Computed values

DFT-r2SCAN gives Cu diffusion along the (21-31) twin boundary in hcp Ru (remark: this method missed its lab check) a [-12-1-3] diffusion activation energy, migration plus any defect formation of 2.44 eV, an activation energy including any defect formation (in the plane, perpendicular to [-12-1-3]) of 3.05 eV, an activation energy difference relative to bulk diffusion, along the easiest direction of -2.30 eV and a Qgb − Qv + E_seg (minimum over directions, E_seg < 0 for segregation) of -3.00 eV.

DFT-PBEsol predicts that Cl migration in bulk Cu (remark: the same calculation in r2SCAN missed its lab check) has an overall diffusion activation energy (migration plus any defect formation) of 1.60 eV.

DFT-r2SCAN predicts that Mo self-diffusion along the coincidence interface of Mo(110) with bcc Ta(110) (surface cell ratio 9:8, misorientation 19.5°, Ta strain ε1 = 1.1%, ε2 = 1.1%) (remark: this method missed its lab check; an idealized interface; metastable, as the host can rebuild around the defect; an atom of the conductor has entered the other material) has a [-111] diffusion activation energy, migration plus any defect formation of 4.75 eV and a [1-12] diffusion activation energy, migration plus any defect formation of 4.75 eV.

RPBE gives Al diffusion along the coincidence interface of Cu(111) with N-terminated WC-type TaN(0001) (coincidence-site match of 4:3 surface cells, θ = 30°, TaN strain -0.6%, -0.6%) (remark: the same calculation in r2SCAN missed its lab check; an idealized interface) a [-101] diffusion activation energy, migration plus any defect formation of 0.66 eV, a [1-21] diffusion activation energy, migration plus any defect formation of 0.66 eV, an activation energy difference relative to bulk diffusion, along the easiest direction of -0.98 eV and a Qgb − Qv + E_seg (minimum over directions, E_seg < 0 for segregation) of -1.55 eV.

DFT-r2SCAN predicts that Rh self-diffusion along the coincidence interface of Rh(111) with Ti(0001) (matched at 16:13 surface cells, rotated by 13.9°, Ti strained by 1.6% and 1.6%) (remark: this method missed its lab check; an idealized interface; metastable, as the host can rebuild around the defect; a lower path may exist) has a [-101] diffusion activation energy, migration plus any defect formation of 3.09 eV and a [1-21] diffusion activation energy, migration plus any defect formation of 3.09 eV.

DFT-PBEsol gives self-diffusion along the (210)[001] Σ5 symmetric tilt grain boundary of fcc Rh (remark: the same calculation in r2SCAN missed its lab check) a [001] diffusion activation energy, migration plus any defect formation of 2.10 eV, a [1-20] diffusion activation energy, migration plus any defect formation of 2.51 eV and an activation energy difference relative to bulk diffusion, along the easiest direction of -1.97 eV.

RPBE predicts that B diffusion along the Σ3 (111)[1-10] symmetric tilt grain boundary in bcc Mo (remark: the same calculation in r2SCAN missed its lab check) has a [1-10] diffusion activation energy, migration plus any defect formation of 1.75 eV, a [11-2] diffusion activation energy, migration plus any defect formation of 1.79 eV, an activation energy difference relative to bulk diffusion, along the easiest direction of 0.54 eV and a Qgb − Qv + E_seg (minimum over directions, E_seg < 0 for segregation) of -1.98 eV.

DFT-r2SCAN predicts that Ir self-diffusion along the coherent interface of Ir(111) with Ru(0001) (matched at 1:1 surface cells, rotated by 0°, Ru strained by 0.5% and 0.5%) (remark: this method missed its lab check; an idealized interface) has a [-101] diffusion activation energy, migration plus any defect formation of 4.28 eV and a [1-21] diffusion activation energy, migration plus any defect formation of 4.28 eV.